Calculated properties

Calculations on an ultrathin sheet of SnS (tin monosulfide) with HSE06@PBE yield a theoretical smallest direct gap of 2.089 eV.
With PET-OMat-S (machine-learned potential), we obtain for ordered Mg0.5Zn0.5O (R-3m, No. 166) (-1.6% uniaxial strain along [1-100]) a volume per atom of 9.9 Å³ per atom.
Calculations on PdNi3Si4 (Pm, No. 6) with DFT-PBEsol yield a volume per atom of 12.5 Å³ per atom.
With PBE+U, we obtain for MgMn4O5 (P3m1, No. 156) a magnetic moment of 0.00 Bohr magnetons per atom.
With DFT-r2SCAN, we obtain for Y2ScAlN4 (Cm, No. 8) a conduction-band effective mass of 0.32 m₀.
With PW91, we obtain for Rb2Cs2Se3S3 (Cm, No. 8) (remark: doubtful) a hole effective mass (harmonic mean over directions) of 3.327 m₀.
With PET-OMat-S (machine-learned potential), we obtain for Hf2P3I3 (Pm) (remark: doubtful: it includes the strain energy of another functional's geometry) a ΔHf of -0.43 eV atom⁻¹.
With DFT-r2SCAN, we obtain for LiAuRe2O8 (I-4, No. 82) (remark: doubtful) a hole effective mass (harmonic mean over directions) of 2.744 m₀.
With HSE06@PBE, we obtain for SnCdO2 (P4mm, No. 99) (on the lattice of SnZnO2) a theoretical band-gap energy of 0.99 eV.
With SevenNet-l3i5 (machine-learned potential), we obtain for KLiCrCl6 (F-43m, No. 216) a ΔHf of -1.31 eV atom⁻¹.
Calculations on ordered Sc0.5Ga0.5N (C2/m, No. 12) (+1% biaxial strain in the (001) plane) with DFT-PBE yield a volume per atom of 10.8 Å³ per atom.
With SevenNet-0 (machine-learned potential), we obtain for anti-Ruddlesden-Popper Sr4Sb2O a ΔHf of -1.59 eV atom⁻¹.
With PET-OMAD-S (machine-learned potential), we obtain for WMoO6 (Cmm2) (-3% uniaxial strain along [001]) a volume per atom of 13.9 Å³ per atom.
With DFT-PBE, we obtain for hexagonal iron selenide a direction-averaged resistivity scaling figure of merit (ρ0λ) of 9.293 10⁻¹⁶ Ω m² and a ρ × λ parallel to the c axis of 6.653 10⁻¹⁶ Ω m².
Calculations on Hf3GeO8 (P4/mmm, No. 123) with DFT-r2SCAN yield a volume per atom of 10.4 Å³ per atom.
Calculations on rutile vanadium dioxide (P42/mnm, No. 136) (+1.2% biaxial strain in the (110) plane) with DFT-PBEsol yield a perpendicular strain ε⊥ along the (110) normal of -0.446 %.